{"compound": "Gd3Ni3Al2Ga", "space_group": "Amm2", "method": "r2SCAN meta-GGA", "density of states within about 0.4 eV of the Fermi energy [states/eV per atom]": 0.664, "spin polarization ratio near the Fermi energy [%]": 3.76, "largest on-site spin moment [μ_B]": 6.891}